the Rh(111)/Pca2_1-Hf$_{0.5}$Zr$_{0.5}$O$_2$(111)/Rh(111) junction in short circuit (6 cation planes thick, ordered alloy, fcc Rh strained to fit the film, abrupt single-domain model, polarization counted from cubic fluorite, with 1/2 O added and 1/2 H added for each outermost cation at its top interface, polarized toward the top interface) was studied in r2SCAN+rVV10 (remark: the same calculation in HSE06 missed its lab check), where its electron barrier height for polarization directed away from the interface equals 2.15 eV, its E$_C$ − E$_F$ at the interface that the polarisation points towards equals 2.55 eV, its hole SBH at the interface on the tail side of the polarization vector equals 2.44 eV and its hole SBH at the interface on the head side of the polarization vector equals 2.04 eV.

Within LDA on r2SCAN+rVV10 geometries, a shorted capacitor of polar (Pca21) ZrO2 (001) between B-ended ZrB2(0001) electrodes (8 cation planes thick, AlB2-type ZrB2 strained to fit the film, abrupt single-domain model, polarization counted from cubic fluorite) (remark: the same calculation in HSE06 missed its lab check) is found to have an E$_C$ − E$_F$ at the interface that the polarisation points towards of 1.78 eV and a hole SBH at the interface on the head side of the polarization vector of 2.07 eV.

a shorted capacitor of tetragonal (P4mm) PbTiO3 (001) between Cu(001) electrodes (16 cation planes thick, ending in TiO2 below and PbO above, fcc Cu strained to fit the film, abrupt single-domain model, polarized toward the top interface, reached by spontaneous reversal from the opposite polarity) was studied in LDA on r2SCAN+rVV10 geometries (remark: the same calculation in HSE06 missed its lab check; the electrode is strained by up to 8.7%; a band edge is near the Fermi level in r2SCAN+rVV10, so carriers may spill into the film), where its electron barrier height for polarization directed away from the interface equals 0.70 eV, its E$_C$ − E$_F$ at the interface that the polarisation points towards equals 0.06 eV, its hole SBH at the interface on the tail side of the polarization vector equals 0.90 eV and its hole SBH at the interface on the head side of the polarization vector equals 1.55 eV.

a zero-bias MIM junction of FE Hf$_{0.5}$Zr$_{0.5}$O$_2$(001) (Pca2_1) with W(110) on both sides (8 cation planes thick, ordered alloy, bcc W strained to fit the film, single domain, polarization counted from cubic fluorite, with Ge in place of all the outermost cations at its top interface, polarized away from the top interface) was studied in PBEsol on r2SCAN+rVV10 geometries (remark: the same calculation in HSE06 missed its lab check; an interface reacted), where its electron barrier height for polarization directed away from the interface equals 2.39 eV, its E$_C$ − E$_F$ at the interface that the polarisation points towards equals 1.75 eV, its hole SBH at the interface on the tail side of the polarization vector equals 1.69 eV and its hole SBH at the interface on the head side of the polarization vector equals 2.32 eV.

a zero-bias MIM junction of FE Hf$_{0.5}$Zr$_{0.5}$O$_2$(001) (Pca2_1) with Mo(110) on both sides (film 8 cation planes thick, ordered alloying, bcc Mo at the film's in-plane lattice constant, sharp monodomain, cubic fluorite reference for P, Pt monolayer substituting the top electrode's film-side first plane, polarization pointing from the top interface toward the bottom) was studied in TASK on r2SCAN+rVV10 geometries (remark: the same calculation in HSE06 missed its lab check; an electrode reconstructed), where its electron barrier height for polarization directed away from the interface equals 2.59 eV, its E$_C$ − E$_F$ at the interface that the polarisation points towards equals 1.80 eV, its hole SBH at the interface on the tail side of the polarization vector equals 2.71 eV and its hole SBH at the interface on the head side of the polarization vector equals 3.50 eV.

Within HSE06 band edges on the r2SCAN+rVV10 line-up, a zero-bias junction of FE Hf$_{0.5}$Zr$_{0.5}$O$_2$(001) (Pca2_1) with Ta-terminated TaN(111) on both sides (thickness 8 cation planes, ordered alloy, rock-salt TaN strained to the film's in-plane lattice, abrupt single-domain, P relative to the cubic fluorite reference, top interface reduced by 1/2 O per outermost cation, P oriented toward the top interface) (remark: this method missed its lab check; an electrode reconstructed) is found to have an electron barrier height for polarization directed away from the interface of 1.39 eV, an E$_C$ − E$_F$ at the interface that the polarisation points towards of 0.99 eV, a hole SBH at the interface on the tail side of the polarization vector of 4.37 eV and a hole SBH at the interface on the head side of the polarization vector of 4.77 eV.

a hexagonal wurtzite Al$_{0.67}$Sc$_{0.33}$N(0001) slab between the Ti-terminated (111) surfaces of two TiN electrodes shorted together (8 cation planes thick, ordered alloy with zigzag chains of the rarer cation, rock-salt TiN strained to fit the film, abrupt single-domain model, with 1 N removed and 1 O added for each outermost cation at its top interface, polarized away from the top interface) was studied in RPBE on r2SCAN+rVV10 geometries (remark: the same calculation in HSE06 missed its lab check; the electrode is strained by up to 5.6%), where its electron barrier height for polarization directed away from the interface equals 0.95 eV, its E$_C$ − E$_F$ at the interface that the polarisation points towards equals 1.60 eV, its hole SBH at the interface on the tail side of the polarization vector equals 2.11 eV and its hole SBH at the interface on the head side of the polarization vector equals 1.46 eV.

Within LDA on r2SCAN+rVV10 geometries, a shorted capacitor of wurtzite Al0.67Sc0.33N (0001) between Ru(0001) electrodes (10 cation planes thick, ordered alloy with zigzag chains of the rarer cation, hcp Ru strained to fit the film, abrupt single-domain model) (remark: the same calculation in HSE06 missed its lab check) is found to have an electron barrier height for polarization directed away from the interface of 1.11 eV, an E$_C$ − E$_F$ at the interface that the polarisation points towards of 1.41 eV, a hole SBH at the interface on the tail side of the polarization vector of 1.68 eV and a hole SBH at the interface on the head side of the polarization vector of 1.38 eV.

the Pt(111)/Pca2_1-Hf$_{0.5}$Zr$_{0.5}$O$_2$(111)/Pt(111) junction in short circuit (6 cation planes thick, ordered alloy, fcc Pt strained to fit the film, abrupt single-domain model, polarization counted from cubic fluorite, with 1/2 H added for each outermost cation at its top interface, polarized away from the top interface) was studied in HSE06 band edges on the r2SCAN+rVV10 line-up (remark: this method missed its lab check), where its electron barrier height for polarization directed away from the interface equals 2.50 eV, its E$_C$ − E$_F$ at the interface that the polarisation points towards equals 2.75 eV, its hole SBH at the interface on the tail side of the polarization vector equals 3.23 eV and its hole SBH at the interface on the head side of the polarization vector equals 2.98 eV.

Within r2SCAN+rVV10, a shorted capacitor of polar (Pca21) HfO2 (001) between W(110) electrodes (8 cation planes thick, bcc W strained to fit the film, abrupt single-domain model, polarization counted from cubic fluorite, with 1/2 O added for each outermost cation at its top interface, polarized toward the top interface) (remark: the same calculation in HSE06 missed its lab check) is found to have an electron barrier height for polarization directed away from the interface of 1.84 eV, an E$_C$ − E$_F$ at the interface that the polarisation points towards of 2.15 eV, a hole SBH at the interface on the tail side of the polarization vector of 3.13 eV and a hole SBH at the interface on the head side of the polarization vector of 2.83 eV.

Within HSE06 band edges on the r2SCAN+rVV10 line-up, a short-circuited TiN(001)/KNbO$_3$(001)/TiN(001) heterostructure with KNbO$_3$ in the tetragonal P4mm phase (16 cation planes thick, ending in NbO2 below and KO above, rock-salt TiN strained to fit the film, started as one domain, polarized away from the top interface) (remark: this method missed its lab check; the electrode is strained by up to 6.0%; sensitive to the k-mesh; carriers spilled into the film in r2SCAN+rVV10, so barriers and fields reflect a pinned band edge, not the interface) is found to have an electron barrier height for polarization directed away from the interface of -0.18 eV, an E$_C$ − E$_F$ at the interface that the polarisation points towards of -0.09 eV, a hole SBH at the interface on the tail side of the polarization vector of 3.09 eV and a hole SBH at the interface on the head side of the polarization vector of 3.00 eV.

Within spin-polarized r2SCAN+rVV10 on geometries relaxed without spin, a zero-bias junction of FE Hf$_{0.5}$Zr$_{0.5}$O$_2$(001) (Pca2_1) with Ti-terminated TiN(111) on both sides (8 cation planes thick, ordered alloy, rock-salt TiN strained to fit the film, abrupt single-domain model, polarization counted from cubic fluorite, with W in place of all the outermost cations and 1 O added for each outermost cation at its top interface, polarized toward the top interface) (remark: the same calculation in HSE06 missed its lab check; sensitive to spin) is found to have an electron barrier height for polarization directed away from the interface of 1.09 eV, an E$_C$ − E$_F$ at the interface that the polarisation points towards of 2.35 eV, a hole SBH at the interface on the tail side of the polarization vector of 3.58 eV and a hole SBH at the interface on the head side of the polarization vector of 2.31 eV.

a polar tetragonal (P4mm) PbZr$_{0.5}$Ti$_{0.5}$O$_3$(001) slab between the (001) faces of two short-circuited platinum electrodes (16 cation planes thick, ending in (Zr,Ti)O2 below and PbO above, ordered alloy, fcc Pt strained to fit the film, abrupt single-domain model, polarized toward the top interface) was studied in PBEsol with a finer k-mesh on r2SCAN+rVV10 geometries (remark: the same calculation in HSE06 missed its lab check), where its electron barrier height for polarization directed away from the interface equals 1.27 eV, its E$_C$ − E$_F$ at the interface that the polarisation points towards equals 1.03 eV, its hole SBH at the interface on the tail side of the polarization vector equals 1.12 eV and its hole SBH at the interface on the head side of the polarization vector equals 1.37 eV.

a wurtzite Al$_{0.67}$Sc$_{0.33}$N(0001) film sandwiched between two Pt(111) electrodes under short-circuit boundary conditions (8 cation planes, ordered alloy, rarer cation in zigzag chains, fcc Pt strained to fit, abrupt single-domain slab, top electrode terminated by an Ru plane in place of its first Pt plane, P pointing away from the top interface) was studied in HSE06 band edges on the r2SCAN+rVV10 line-up (remark: this method missed its lab check; an electrode reconstructed), where its electron barrier height for polarization directed away from the interface equals 1.95 eV, its E$_C$ − E$_F$ at the interface that the polarisation points towards equals 2.58 eV, its hole SBH at the interface on the tail side of the polarization vector equals 2.32 eV and its hole SBH at the interface on the head side of the polarization vector equals 1.69 eV.

Within TASK on r2SCAN+rVV10 geometries, a zero-bias MIM junction of FE HfO$_2$(111) (Pca2_1) with Ru(0001) on both sides (6 cation planes thick, hcp Ru strained to fit the film, abrupt single-domain model, polarization counted from cubic fluorite, with 1/2 O removed for each outermost cation at its top interface, polarized away from the top interface) (remark: the same calculation in HSE06 missed its lab check) is found to have an electron barrier height for polarization directed away from the interface of 2.41 eV, an E$_C$ − E$_F$ at the interface that the polarisation points towards of 2.83 eV, a hole SBH at the interface on the tail side of the polarization vector of 3.41 eV and a hole SBH at the interface on the head side of the polarization vector of 2.99 eV.